Simulation summary

Ge3 Rh6 Si1 Sr1 (P-6m2), neutral interstitial Si, supercell size: 33 atoms
functional: DFT (PBEsol)
density of states N(E) averaged over approximately EF ± 0.4 eV: 0.377 states/eV per atom

ordered Sn0.25Ge0.75 (R-3m), Al-on-Ge substitution (site 3 of 3), x_Al = 16.7%
functional: DFT (r2SCAN)
density of states N(E) averaged over approximately EF ± 0.4 eV: 0.199 states/eV per atom

Ge1 O4 Ti1 (C2/m)
functional: HSE12s
theoretical bandgap energy: 4.9 eV

Ga1 Mn1 Ni1 Pd1 (I-4m2), (100) surface, 7.6 Å slab
functional: HISS
WF: 4.4 eV

Cr1 Ti2 Zn1 (P4/mmm), (110) surface, 6.5 Å slab
functional: r2SCAN+rVV10
density of states N(E) averaged over approximately EF ± 0.2 eV: 1.391 states/eV per atom

Fe1 Mn4 Ni4 Pt1 (P4mm)
functional: DFT (PBEsol)
mean atomic volume: 12 Å^3/atom

hexagonal InGaO3 (P63/mmc), Fe substituting for Ga, 1 in 6
functional: hybrid DFT (HSE06)
remark: doubtful: two programs disagree under PBEsol
substitution energy E_sub: 0.7 eV

AuCu2Zn (Pmm2), (110) surface, 10.8 Å film
functional: DFT (r2SCAN)
average nearest-neighbor distance: 2.542 Å
vertical distance between the film's topmost and bottommost nuclei: 8.963 Å
closest atom–atom distance: 2.482 Å

Be1 H2 (I-42d), (110) surface, 8.3 Å slab
functional: DFT (PBEsol)
IP: 7.4 eV

FeCo6Pd (P3m1), (11-20) surface, 3.8 Å film
functional: DFT (PBEsol)
WF: 4.6 eV

Sr2AlNbO6 (Fm-3m), Rh substituting for Al, 1 in 4
functional: r2SCAN+rVV10
theoretical maximum bandgap in the neighbourhood of the Fermi energy: 2.456 eV
theoretical gap between the highest occupied and lowest unoccupied levels: 2.456 eV

B1 Ni4 Y1 (P6/mmm)
functional: DFT (PBEsol)
density of states N(E) averaged over approximately EF ± 0.4 eV: 0.579 states/eV per atom

N6 Nb2 Ti3 V1 (Pmm2), W-on-Nb substitution (site 1 of 2), 1 out of 8
functional: DFT (r2SCAN)
unit cell dimension a: 3.018 Å
unit-cell parameter b: 4.287 Å
cell parameter along the c axis: 9.125 Å
mean dopant–neighbour distance over the 6 closest atoms: 2.168 Å
ΔV/V (per-atom volumes): 0.549 %

Co1 Pd5 (Cmmm), (100) surface, 3.8 Å slab
functional: PBEsol+DMFT
maximum dynamically screened moment of a d shell in the paramagnetic state: 1.955 μ_B
largest equal-time local magnetic moment of any d shell: 2.062 μ_B

cubic perovskite AgNbO3
functional: hybrid DFT (HSE06)
theoretical bandgap energy: 2.7 eV
experimental value: AgNbO3 (phase not stated): band gap = 2.8 eV (approximate)

Hf1 K3 O9 Ta2 (P-3m1), Ru-on-Ta substitution, 1 out of 6
functional: DFT (r2SCAN)
density of states N(E) averaged over approximately EF ± 0.4 eV: 0.274 states/eV per atom

ordered W0.5Mo0.5Si (P4mm), neutral antisite W on the Si sublattice (next to 2 Mo, 8 Si and 4 W), supercell size: 32 atoms
functional: r2SCAN+SOC
density of states N(E) averaged over approximately EF ± 0.4 eV: 0.359 states/eV per atom

S6 Sn5 (C2/m), (010) surface, 5.6 Å slab
functional: DFT (r2SCAN)
WF: 4.9 eV

La3 P2 S1 (P-3m1), (11-20) surface, 6.3 Å slab
functional: r2SCAN+SOC
surface energy γ: 1.3 J/m2

Co1 Si2 Ta1 Zr1 (I-4m2)
functional: DFT (PBEsol)
density of states N(E) averaged over approximately EF ± 0.2 eV: 0.709 states/eV per atom
DOS spin polarization near EF: -0.17 %
polycrystalline shear modulus in the Voigt-Reuss-Hill approximation: 53.74 GPa
Hill-averaged Young's modulus: 146.1 GPa
C11: 224.8 GPa
C12: 152.8 GPa

C2 Si1 Zr3 (P63/mmc), neutral vacant Si site, 36-atom supercell, elemental reference states
functional: DFT (PBEsol)
defect formation energy: 2.2 eV

Hf2 P2 Pd1 (P63/mmc)
functional: DFT (r2SCAN)
mean atomic volume: 17 Å^3/atom

Ir3 Ta1 (R-3m), (0001) surface, 17.8 Å slab
functional: MS1
density of states N(E) averaged over approximately EF ± 0.2 eV: 0.552 states/eV per atom

La8 N1 P3 S3 (R-3m), Se-on-P substitution, 1 out of 6
functional: DFT (r2SCAN)
unit cell dimension a: 8.381 Å
cell parameter along the c axis: 20.36 Å
mean dopant–neighbour distance over the 6 closest atoms: 3.018 Å
ΔV/V (per-atom volumes): 0.228 %